Calculated properties

We ran HSE12 on IrCo5Al2 in Amm2 and found that its DOS near EF (about ±0.2 eV) is 0.149 states/eV per atom, its spin polarization P close to the Fermi level is 26.83 % and its max. atomic spin moment ms is 2.209 μ_B.
When ZrIrGa5 in P4/mmm (biaxially strained by +1% in the (001) plane) is calculated with r2SCAN, the DOS near EF (about ±0.2 eV) is 0.357 states/eV per atom and the half-trace of the in-plane stress tensor (compression negative) is 1.887 GPa.
When WC-type molybdenum monocarbide is calculated with PBEsol, the DOS near EF (about ±0.2 eV) is 0.211 states/eV per atom, the average Fermi velocity is 5.702 10⁵ m/s, the G_Hill is 255.5 GPa, the E_VRH is 624.2 GPa, the C11 is 651.9 GPa and the C12 is 231.3 GPa.
We ran mBEEF on SrAuO2 in P4/mmm and found that its DOS near EF (about ±0.2 eV) is 0.110 states/eV per atom.